Crystal & Symmetry & System & Theory & Strong-absorption edge at α = 10 × 10⁴ cm⁻¹ [eV] & 589 nm reflectivity [%] & Real refractive index (589 nm) & Extinction coefficient κ (λ = 589 nm) & Real refractive index (193 nm) & Extinction coefficient κ (λ = 193 nm) \\
\hline
CdTiO3 & Pnma & +1.6% uniaxial strain along [001], other dimensions held & DFT-r2SCAN & 2.968 & 21.87 & 2.757 & 0.000 & 1.784 & 1.171 \\